Formula	System	Theory	Remark	Result
loss of one H atom from adsorbed COH to the Co(0001) surface, leaving CO* and H*	-	optB88-vdW//rev-vdW-DF2	not checked against measurements	reaction energy (each species adsorbed separately) -0.90 eV
bare Ru(0001)	trimethylamine adsorbed, 1.01 nm² cell	rev-vdW-DF2//r2SCAN+rVV10	this method missed its lab check on desorption	molecular adsorption energy (negative if bound) -1.28 eV